HSEsol predicts that the (112̄0) Al₃PAs₂ surface [P3m1, No. 156] (10.0 Å film) has an electron affinity (EA) of 4.48 eV.
rev-vdW-DF2 predicts that a sheet of Sc2Se2Te [R3m] (1 layer) (remark: doubtful) has an electron affinity (EA) of 5.13 eV.
HSE06 predicts that an isolated sheet of Ge₂SSe has an electron affinity (EA) of 3.07 eV.
r2SCAN+rVV10 predicts that an isolated sheet of Sb₂STe₂ [R3m, No. 160] (3 layers) (remark: doubtful) has an electron affinity (EA) of 3.88 eV.
r2SCAN+rVV10 gives the (11-20) surface of SnGe3 [R3m] (6.3 Å film, hydrogen-capped) an electron affinity (EA) of 3.48 eV.
RPBE gives a neutral Mn vacancy in a sheet of H2MnO2 (35-atom cell) (remark: not the ground state) an electron affinity (EA) of 2.64 eV.
PBE predicts that the (101̄0) InScN₂ surface [R3̄m, No. 166] (3.8 Å film) has an electron affinity (EA) of 4.04 eV.
PBE+D3(BJ) gives an isolated sheet of WSeS [C2/m, No. 12] (3 layers) an electron affinity (EA) of 3.86 eV.
PBE+D4 predicts that a (100)-oriented film of AlKF₄ (about 7 Å thick (on the ordered crystal's own axes), with H for the outermost F) has an electron affinity (EA) of 1.62 eV.
PBEsol gives a (112̄0)-oriented film of BiKS₂ (about 10 Å thick, with Ag for the outermost K) an electron affinity (EA) of 4.60 eV.
PBE predicts that the (112̄0) R8 Ge surface (17.3 Å film, hydrogen-capped) has an electron affinity (EA) of 4.02 eV.
HSE06 predicts that the (110) B1 MgSe surface (5.8 Å film) has an electron affinity (EA) of 4.14 eV.
PBE0@PBE predicts that the (112̄0) AlGaN₂ surface [P3m1, No. 156] (6.3 Å film) has an electron affinity (EA) of 2.86 eV.
LDA predicts that a sheet of SnZnS2 [R3m] (2 layers) (remark: doubtful) has an electron affinity (EA) of 4.62 eV.
PBE gives a (110)-oriented film of MgO (about 14 Å thick, with Zn for the outermost Mg) an electron affinity (EA) of 4.43 eV.
PBEsol predicts that an isolated sheet of Bi₂Te₂S [R3m, No. 160] (2 layers) (remark: doubtful) has an electron affinity (EA) of 4.22 eV.